Computed values

| formula | space group | case | theory | result |
|---|---|---|---|---|
| TlGaTe₂ (thallium gallium telluride) | I4/mcm | -4.5% strain applied along the [001] axis | GGA-PBEsol | average transverse strain 1.459 % |
| Al₂GaO₆Sc | R3 | - | GW (G0W0 from PBEsol) | calculated direct band gap 6.254 eV |
| Ca₂F₆Sr | P3̄m1 | (0001)-plane biaxial strain: -1.2% | PET-MAD-S 1.6 (machine-learned potential) | volume 14.2 Å3/atom |
| PdTiZn₂ | Fm3̄m | +0.8% strain applied along the [110] axis | AM05 | volume 13.8 Å3/atom |